With r²SCAN+rVV10, we obtain for Ti<sub>2</sub>ClF<sub>5</sub> in C2/m a computed band gap of 0.68 eV. Calculations on ScKRb<sub>2</sub>F<sub>6</sub> in P2<sub>1</sub>/c with HSE06 hybrid DFT yield a computed band gap of 8.90 eV.